Computed values

| formula | symmetry | functional | longitudinal wave speed cL in a polycrystal [km s⁻¹] | transverse elastic wave velocity in the polycrystal [km s⁻¹] | elastic-constant Debye temperature TD [K] |
|---|---|---|---|---|---|
| Pd₈SiGe₃ | I4mm | DFT-PBEsol | 4.834 | 2.127 | 290.3 |
| intermetallic Eu₂Bi₃ | Immm | DFT-r2SCAN | 2.753 | 1.536 | 157.6 |
| Zr₃CN₂ | Cm | DFT-PBEsol | 7.045 | 3.630 | 522.3 |
| LaYSbSe | P2/m | DFT-HSE06 | 4.389 | 2.500 | 268.7 |